RPA, on RPBE's structures predicts that a (010) slab of Al2 Mo1 (Cmcm, #63) (sites: 1) has a ΔE_ads of OH at the RPA level of -0.36 eV. HSE06 gives ordered Cd0.2Zn0.8O (Cmc2_1, #36) a magnetic moment per atom of 0.00 Bohr magnetons per atom. r2SCAN gives Al4 Ge1 O8 (C2/m, #12) a mean atomic volume of 9.9 Å³ per atom. r²SCAN+rVV10 predicts that K2 S2 Sn1 (P2_1/c, #14) has a volumetric mass density of 2.79 g/cm³, a ΔE vs. competing phases of 46 meV atom⁻¹ and a cohesive energy per atom of 3.38 eV atom⁻¹.